First-principles data

With BEEF-vdW, we obtain for Na₃Ba₃As₂Bi (P6̄2m) (1.5 GPa) an electron band mass of 0.13 mₑ.

Calculations on Zn₅MgS₆ (C222) (lattice parameters set to MgCd₅S₆ values) with HSE06 yield an electron band mass of 0.19 mₑ.

Calculations on HgCd₂BeMg₂S₆ (Pm) with PBEsol yield an electron band mass of 0.19 mₑ.

Calculations on HfCaN₂ (P4/nmm) with r2SCAN (remark: doubtful) yield an electron band mass of 0.37 mₑ.

Calculations on Pb₄SnS₂Te₃ (I4mm) with SCAN (remark: doubtful: the gap is so narrow that the bands may be inverted) yield an electron band mass of 0.30 mₑ.

Calculations on Cu₂BeGeS₄ (I4̄) with MS2 (remark: doubtful) yield an electron band mass of 0.44 mₑ.

Calculations on Tl₄HClBr₂ (P2/m) (lattice parameters set to Cs₄HClBr₂ values) with HSE06 (remark: doubtful) yield an electron band mass of 0.61 mₑ.

Calculations on ZnPb₂Ge₂O₇ (P4̄2₁m) (lattice parameters set to Ca₂ZnGe₂O₇ values) with r2SCAN yield an electron band mass of 0.39 mₑ.

Calculations on Zn₃Sr₂BaO₆ (C2) with r2SCAN+rVV10 yield an electron band mass of 0.38 mₑ.

Calculations on Pd₂Rb₃CsH₈ (P4̄) (4 GPa) with r2SCAN yield an electron band mass of 1.04 mₑ.

With r2SCAN, we obtain for Al₄GaInAs₄P₂ (Cm) (remark: doubtful) an electron band mass of 0.34 mₑ.

With rev-vdW-DF2, we obtain for CH7P7O4 (Pc) an electron band mass of 2.58 mₑ.

With HSE06, we obtain for PbPdF₆ (R3̄m) an electron band mass of 0.69 mₑ.

Calculations on C₇H₄BrNO (P2₁) with MS1 (remark: doubtful) yield an electron band mass of 5.59 mₑ.

Calculations on Be2Zn3S5 (R3m) (at 10 GPa) with HSE06 yield an electron band mass of 0.39 mₑ.

Calculations on defect chalcopyrite Al₂CdTe₄ with PBEsol (remark: doubtful) yield an electron band mass of 0.30 mₑ.